Simulation summary

1. bare Mo(110), surface Mo atom (bonded to 10 Mo, and to Ti of the adsorbate; level with the adsorbate-free surface's top heavy atom) beside the adsorbed product of the step TiCl3* → TiCl2* + Cl* (earlier: TiCl4 dissociates at its bond to Cl), coverage 0.89 per nm²: r²SCAN+rVV10 (remark: the product may have lower forms) minimum Mo–Mo bond length 2.62 angstrom, maximum Mo–Mo bond length 3.19 angstrom, substrate–adsorbate bond distance d(Mo–Ti) 2.53 angstrom